Formula	Symmetry	System	measured	Method	Remark	Result
rock-salt zirconium nitride(001) slab	Fm-3m	slab thickness = 11.4 Å	-	r2SCAN+rVV10	doubtful: it includes the strain energy of another functional's geometry	γ_surf 1.86 J/m²
ordered Sb2Se1.5Te1.5(010) slab	C2/m	slab thickness = 8.3 Å	-	r2SCAN+D3(BJ)	doubtful: it includes the strain energy of another functional's geometry	γ_surf 0.34 J/m²
ZnSiSb2	P3m1	-	-	PBE	-	cell parameter a 4.318 angstrom; lattice constant c 7.093 angstrom
PbZnS2	R3m	(11-20) surface, 7.8 Å film	-	PBEsol	-	γ_surf 0.31 J/m²
SnSiGeO6	P1	neutral interstitial H atom (H_i), 27-atom supercell, referenced to the pure elements	-	PBEsol	-	formation energy E_f 0.41 eV
calcite-type aluminum orthoborate	-	Pb-for-Al substitution (Pb_Al), 1/8 substitution	-	r2SCAN	doubtful: it includes the strain energy of another functional's geometry	substitution energy E_sub 7.83 eV
ordered Cd0.5Mg0.5Te	P3m1	Cl-for-Te substitution (Cl_Te) (next to 1 Cd and 3 Mg), 1/18 substitution	-	PBE	-	cell parameter a 4.658 angstrom; lattice constant c 7.593 angstrom; ⟨d⟩ from the doped site to its 4 NNs 3.045 angstrom; per-atom volume change ΔV/V_0 0.631 %
Ni3Ga	Pm-3m	(111) surface, 4.1 Å film	-	WC	doubtful: it includes the strain energy of another functional's geometry	γ_surf 1.93 J/m²
W2MoSi6	C222	-	-	PBEsol	without LO-TO splitting	highest-frequency Γ mode without LO–TO splitting 423 cm^-1
Pb3SeTe2	P-3m1	(10-10) surface, 7.9 Å film	-	HSE06@PBE	-	ionization potential (IP) 5.03 eV
TaNbCN	P3m1	neutral N antisite on the C site (N_C), 36-atom supercell, referenced to the pure elements	-	r2SCAN	-	formation energy E_f -2.15 eV
silicon(111) slab	-	H-terminated 12.6 Å slab	-	PBEsol	-	CBM depth below vacuum 3.65 eV
dimolybdenum carbide	Pbcn	-	formation enthalpy -52.3 kJ/mol (orthorhombic, 298 K)	optB88-vdW	doubtful: it includes the strain energy of another functional's geometry	formation energy per atom -0.19 eV per atom
rubidium hexafluoroantimonate(11-20) slab	R-3	slab thickness = 7.7 Å	-	HSEsol	-	ionization potential (IP) 11.51 eV
zinc metasilicate	C2/m	neutral O vacancy (V_O) (next to 3 Si and 1 Zn), periodic cell with 30 atoms	-	HSE06@PBE	-	computed largest energy gap near the Fermi level 3.548 eV; computed HOMO-LUMO gap 3.548 eV
2H-copper aluminum oxide(11-20) slab	P63/mmc	slab thickness = 7.1 Å	-	rigid-ion Morse (force field)	-	γ_surf 1.49 J/m²